Computed values

Q: What does DFT-PBEsol give for Ga substituting for Zn (site 3 of 3) in MgZnO2 (space group P3m1) (1 in 9) (remark: doubtful)?
A: The substitution energy E_sub is -0.3 eV.

Q: What does DFT-PBE give for an O-on-N substitution (site 2 of 3) in YSc4N5 (yttrium scandium nitride) (space group No. 166) (site fraction 1/15)?
A: The substitution energy E_sub is -3.2 eV.

Task: estimate the r2SCAN+D4 result for an Ag-on-Cd substitution in CdZn3SO3 (space group No. 6) (1 in every 4, with +1.5% equibiaxial strain parallel to (001) in the ordered crystal's frame) (remark: doubtful: it includes the strain energy of another functional's geometry).
Answer: substitution energy E_sub 2.5 eV

Task: estimate the DFT-r2SCAN result for Te substituting for Br in CsCl-type CsBr (space group Pm-3m) (1 in 16) (remark: doubtful: it includes the strain energy of another functional's geometry).
Answer: substitution energy E_sub 3.4 eV

Q: What does MACE-MPA-0+D3(BJ) (machine-learned potential) give for a P-on-C substitution in LiC (lithium carbide) (space group No. 71) (site fraction 1/16)?
A: The substitution energy E_sub is 0.7 eV.

Q: What does WC give for a Zr-on-Hf substitution in HfTaNbC3 (hafnium tantalum niobium carbide) (space group No. 164) (site fraction 1/6) (remark: doubtful: it includes the strain energy of another functional's geometry)?
A: The substitution energy E_sub is 0.2 eV.

Task: estimate the PBE+D3(BJ) result for a Cl-on-Se substitution in ZrHfS3Se (space group No. 156) (site fraction 1/4).
Answer: substitution energy E_sub -0.8 eV

Q: What does DFT-r2SCAN give for a Pd-on-Pt substitution in Pt-Hg compound PtHg4 (space group No. 229) (site fraction 1/5) (remark: doubtful: it includes the strain energy of another functional's geometry)?
A: The substitution energy E_sub is 0.1 eV.

Q: What does DFT (LDA) give for a P-on-S substitution in Hg4STe3 (space group No. 121) (site fraction 1/4)?
A: The substitution energy E_sub is 1.0 eV.

Task: estimate the MACE-MPA-0 (machine-learned potential) result for a P-on-Si substitution in zinc-blende SiGe (site fraction 1/16).
Answer: substitution energy E_sub -0.1 eV

Task: estimate the DFT-PBEsol result for an As-on-Si substitution (12-fold site) in TiSi2 (titanium silicide) (space group No. 15) (site fraction 1/20).
Answer: substitution energy E_sub 0.6 eV

Task: estimate the rev-vdW-DF2 result for a Bi-on-Te substitution in HfZrSe3Te (space group No. 156) (site fraction 1/4).
Answer: substitution energy E_sub 1.4 eV